Simulation summary

PET-MAD-S 1.6 (machine-learned potential) predicts that RuP (Immm) has a bulk modulus of 229 GPa.

r2SCAN gives cubic BaMgYTaO6 (F-43m, cubic) a volume of 12.7 Å³ per atom.

r2SCAN+SOC predicts that monoclinic La8Al2Sb2SeS3 (C2/m, monoclinic) has a density of states within about 0.4 eV of the Fermi level of 0.513 states/eV per atom.

HSE06 predicts that trigonal Sn2ZrS4Te2 (P-3m1, trigonal) (-2.25% [11-20] uniaxial strain, lateral dimensions fixed) has a density of states within about 0.2 eV of the Fermi level of 0.194 states/eV per atom.

PBEsol predicts that Al2B3P4As (R3m) (-1% biaxial strain in the (0001) plane) has an energy relative to the unstrained cell of 2.525 meV/atom and a mean in-plane stress, positive in tension of -2.604 GPa.

r2SCAN predicts that tetragonal Mg3CoAu2 (P4/mmm, tetragonal) has a theoretical band gap of 0.00 eV.

MACE-MPA-0 (machine-learned potential) gives tetragonal SrPdMnGe2 (I-4m2, tetragonal) a lowest optical phonon at the zone centre (negative if imaginary) of 74.75 cm⁻¹.

HSE06 predicts that hexagonal Pt2Al3 (P6_3/mmc, hexagonal) (at 9 gigapascals) has a theoretical band gap of 0.00 eV.

WC predicts that orthorhombic Cd2MnPN4 (Amm2, orthorhombic) (same cell size and shape as Zn2MnPN4) has a largest spin moment on one atom of 3.293 μB.

rev-vdW-DF2 gives trigonal NbW3S3Se5 (P3m1, trigonal) (at 1 gigapascals) a density of states within about 0.4 eV of the Fermi level of 0.248 states/eV per atom.

MN12-SX predicts that orthorhombic Pt2Al (Pnma, orthorhombic) ((010) plane strained biaxially by +2.4%) has a density of states within about 0.4 eV of the Fermi level of 0.265 states/eV per atom.

PBEsol predicts that Ag2GeS3 (Cmc21) (+2.4% biaxial strain in the (100) plane, other dimensions held) has an energy relative to the unstrained cell of 10.45 meV/atom and a mean in-plane stress, positive in tension of 3.186 GPa.